Formula, Symmetry, System, Method, Remark, Formation energy with Fermi level in mid gap [eV]
Mg2BaSb2, P-3m1, "Ba vacancy, growth conditions giving the lowest defect formation energy", r2SCAN+rVV10 with HSE06 band edges, -, 0.99
ordered Mg0.8Zn0.2Se, R3m, "substitutional N on the Se site, lattice site 3a (0 0 0.75), growth environment most favourable for its incorporation", r2SCAN+rVV10 with HSE06 band edges, further charges may be stable, 1.64
HgCu2GeSeS3, Cm, "Cu vacancy, growth conditions giving the lowest defect formation energy", r2SCAN with HSE06 band edges, -, 0.32
Sc2CaS4, Pnma, "H interstitial, growth conditions giving the lowest defect formation energy", r2SCAN with HSE06 band edges, -, 1.40